Computed values

monolayer α-In$_2$Se$_3$, coherent single-domain switching under -4% biaxial strain, lattice vectors fixed by LDA (remark: not checked against measurements) -> switching barrier 11.63 meV per 5-atom cell
Ga$_2$S$_3$ analogue of monolayer α-In$_2$Se$_3$, coherent single-domain switching under +2% biaxial strain, lattice vectors fixed by r2SCAN (remark: not checked against measurements) -> switching barrier 33.49 meV per 5-atom cell
an α-In2Se3-type monolayer of Ga2Se3, at -1% biaxial strain, uniform polarization reversal at fixed lattice by LDA (remark: not checked against measurements; the gap closes away from the polar form, so it's sensitive to the k-mesh) -> switching barrier 99.81 meV per 5-atom cell